Formula, Case, Method, Remark, Result
the reactant complex of the gas-phase abstraction Pt(MeCp)(CH3)3 + NH2 → Pt(cyclo[C(CH2)CHCHCHCH])(CH3)3 + NH3, doublet, PW6B95-D3(BJ)//ωB97X-D3(BJ), not checked against measurements, enthalpy at 298 K relative to the separated reactants -11.2 kJ/mol
GeH2(OH)⁺ + H + 2e⁻ channel in electron ionization of gaseous GeH3(OH), -, B2GP-PLYP-D3(BJ)//ωB97X-D3(BJ), not checked against measurements, thermochemical threshold energy at 0 K 10.92 eV